NaGaTe2 in I4/mcm by r²SCAN+rVV10 → mean electron mass 0.23 electron masses
BaPr2PdO5 in P4/mbm by HSE06 with spin-orbit coupling where it matters, over all directions (remark: without spin-orbit coupling) → mean electron mass 2.47 electron masses